When K2LuIrO6 (Fm-3m) is calculated with DFT (r2SCAN), the mean atoms-in-molecules (AIM) charge on K is 0.85 e, the mean atoms-in-molecules (AIM) charge on Lu is 2.23 e, the mean atoms-in-molecules (AIM) charge on Ir is 2.48 e and the mean atoms-in-molecules (AIM) charge on O is -1.07 e.
We ran DFT (r2SCAN) on ScCo2C (P6222, #180) and found that its shear elastic modulus is 67.2 GPa, its Young's modulus (Y) is 180 GPa, its Poisson ratio is 0.34, its mass density is 6.39 g/cm³, its bulk modulus B is 188 GPa and its universal anisotropy index A^U is 0.74.
We ran DFT (r2SCAN) on Ti6FeRu5 (Immm) and found that its unscreened free-carrier plasma energy ħω_p is 4.33 eV, its lowest principal unscreened plasma frequency is 4.15 eV, its lowest plasmon excitation energy is 10.78 eV, its α_s (opaque sample) is 44 %, its luminous transmittance T_lum for a 10 nm thin film is 10 % and its spectral width of the hyperbolic regime is 0.00 eV.
When Cs2Th2S5 (Cmce, #64) is calculated with r²SCAN+rVV10 shifted to the HSE06 gap, the calculated absorption onset energy minus bandgap is 1.09 eV, the direct optical absorption onset E_onset at 10 μm⁻¹ is 3.43 eV, the direct optical absorption coefficient α at λ = 589 nm is 0.74 per μm and the limiting efficiency of a 0.5-micrometre-thick solar cell based on the direct absorption spectrum is 11.6 %.
When Hg3ZrS2Cl6 (P-3m1, #164) is calculated with r²SCAN with spin–orbit coupling, the SOC-induced valence-band spin splitting is 0.00 meV, the VB spin-splitting coefficient α is 0.00 eV Å, the spin splitting of the conduction band is 0.00 meV and the conduction band spin splitting parameter α_c is 0.00 eV Å.
When La4YS4 (I4/m) is calculated with r²SCAN+rVV10, the Y–S nearest-neighbor distance is 2.77 angstrom and the La–S nearest-neighbor distance is 2.87 angstrom.
When Hf6RhBi2 (P-62m) is calculated with DFT (r2SCAN), the unscreened free-carrier plasma energy ħω_p is 3.43 eV, the lowest principal unscreened plasma frequency is 1.83 eV, the lowest plasmon excitation energy is 16.80 eV, the α_s (opaque sample) is 45 %, the luminous transmittance T_lum for a 10 nm thin film is 23 % and the spectral width of the hyperbolic regime is 0.00 eV.
We ran r²SCAN+rVV10 on Ta2NbMoTe8 (Imm2, #44) and found that its DOS at E_F with SOC is 0.40 per eV per atom.
When Ti5Ir6In (Cmmm, #65) is calculated with DFT (r2SCAN), the mean atoms-in-molecules (AIM) charge on Ti is 1.57 e, the mean atoms-in-molecules (AIM) charge on Ir is -1.41 e and the mean atoms-in-molecules (AIM) charge on In is 0.59 e.
When phosphammite ((NH4)2HPO4) is calculated with r²SCAN+rVV10, the electron effective mass perpendicular to the bc plane is 0.51 m_e, the electron mass parallel to the c-axis is 0.52 m_e and the electron effective mass along [010] is 0.52 m_e.
When CaAgAl (Pnma, #62) is calculated with DFT (r2SCAN), the formation energy per atom is -0.34 eV/atom.
When Y2Mg6Zr (P6/mmm, #191) is calculated with DFT (r2SCAN), the average volume of yttrium atoms by Bader partitioning is 27.7 Å³, the average volume of magnesium atoms by Bader partitioning is 16.3 Å³ and the average volume of zirconium atoms by Bader partitioning is 63.5 Å³.
When CsCmO3 (Pm-3m, #221) is calculated with DFT (r2SCAN), the calculated band-gap energy is 0.00 eV.
When seligmannite (PbCuAsS3) is calculated with r²SCAN shifted to the HSE06 gap, the RI at 589 nm (along a) is 3.16, the refractive index along the b axis at 589 nm is 3.24 and the refractive index at 589 nm for light polarized along c is 3.14.
As measured, Se (amorphous) has a longitudinal speed of sound of 1.84 km/s (ultrasonic) and a transverse speed of sound of 0.96 km/s (290 K). As measured, Se (hexagonal, P3121) has a Debye temperature of 150 K (determined at low temperature). We ran r²SCAN+rVV10 on Se (C2/m) and found that its bulk-to-shear modulus ratio is 1.86, its longitudinal sound velocity is 3.05 km s⁻¹, its transverse speed of sound is 1.70 km s⁻¹, its mean sound velocity v_m is 1.90 km s⁻¹, its characteristic Debye temperature Θ is 192 K and its lower limit of lattice thermal conductivity is 0.41 W m⁻¹ K⁻¹.
We ran DFT (r2SCAN) on TaRuPdPt (Pmmm) and found that its Pd–Pt nearest-neighbor distance is 2.72 angstrom and its Ta–Ru nearest-neighbor distance is 2.72 angstrom.
We ran r²SCAN+rVV10 on CsCu2Sc3Te6 (C2/m, #12) and found that its Cu–Te nearest-neighbor distance is 2.58 angstrom, its Cu–Sc nearest-neighbor distance is 2.81 angstrom, its Sc–Te nearest-neighbor distance is 2.89 angstrom and its Cs–Te nearest-neighbor distance is 3.90 angstrom.
When Cs2TlInCl4 (P2/m, #10) is calculated with r²SCAN with spin–orbit coupling, the SOC-induced valence-band spin splitting is 0.00 meV, the VB spin-splitting coefficient α is 0.00 eV Å, the spin splitting of the conduction band is 0.00 meV and the conduction band spin splitting parameter α_c is 0.00 eV Å.
When Sr3Mg9Ag2 (Immm, #71) is calculated with DFT (r2SCAN), the worst-axis ρ_0λ is 22.1 ×10⁻¹⁶ Ω m².
When C5H8N2O2 (Pnma, #62) is calculated with hybrid DFT (HSE06), the calculated smallest direct gap is 3.82 eV and the calculated energy gap including spin-orbit interaction is 3.79 eV.
We ran DFT (r2SCAN) on RhPt5Sn2 (Pbam, #55) and found that its DOS at E_F with SOC is 0.48 per eV per atom.
When KTiI3 (P1) is calculated with r²SCAN+U+rVV10, the magnetic moment is 0.13 Bohr magnetons per atom.
We ran DFT (r2SCAN) on Hf4Ni15Ga (P4/mmm) and found that its DOS at E_F with SOC is 0.24 per eV per atom.
When BSeCl (C2/m, #12) is calculated with r²SCAN+rVV10, the E_above_hull is 58 meV atom⁻¹, the cohesive energy is 4.01 eV/atom and the mass density is 2.90 g/cm³.
When Ca2GaSi (Amm2) is calculated with DFT (r2SCAN), the formation energy per atom is -0.60 eV/atom.
We ran DFT (r2SCAN) on LaRh6As4 (P-6m2, #187) and found that its worst-axis ρ_0λ is 22.5 ×10⁻¹⁶ Ω m².
When Ca3Pd3Al8 (C2/m, #12) is calculated with DFT (r2SCAN), the 4d orbital population per Pd atom (occupied states) is 9.4, the palladium 4d band centre (filled states only, Fermi level at zero) is -3.92 eV, the 3p orbital population per Al atom (occupied states) is 2.4 and the aluminum 3p band centre (filled states only, Fermi level at zero) is -3.05 eV.
When La3Cu2Ga (Cmmm, #65) is calculated with DFT (r2SCAN), the free-carrier plasma frequency is 3.48 eV, the v_F,rms is 3.73 ×10⁵ m/s, the electrical resistivity times electron MFP is 17.9 ×10⁻¹⁶ Ω m², the minimum plasma frequency is 3.23 eV, the plasma frequency along the direction where it is highest is 3.59 eV and the ρλ product along the best axis is 16.8 ×10⁻¹⁶ Ω m².
We ran DFT (r2SCAN) on Nb5Ga2As (I4/mcm) and found that its free-carrier plasma frequency is 2.26 eV, its v_F,rms is 3.58 ×10⁵ m/s, its electrical resistivity times electron MFP is 37.3 ×10⁻¹⁶ Ω m², its minimum plasma frequency is 2.20 eV, its plasma frequency along the direction where it is highest is 2.29 eV and its ρλ product along the best axis is 37.1 ×10⁻¹⁶ Ω m².
We ran DFT (r2SCAN) on Hf2ZrZn6 (P6/mmm) and found that its 5d orbital population per Hf atom (occupied states) is 3.7, its hafnium 5d band centre (filled states only, Fermi level at zero) is -1.94 eV, its 4d orbital population per Zr atom (occupied states) is 3.6, its zirconium 4d band centre (filled states only, Fermi level at zero) is -1.70 eV, its 3d orbital population per Zn atom (occupied states) is 9.9 and its zinc 3d band centre (filled states only, Fermi level at zero) is -7.27 eV.
When NaAmW2O8 (I-4, #82) is calculated with DFT (r2SCAN), the atomic volume is 13.2 Å^3/atom.
When CaSn2 (Cmmm) is calculated with DFT (r2SCAN), the optical dielectric constant (real part, 633 nm) is -20 and the imaginary part of the relative permittivity at 633 nm is 21.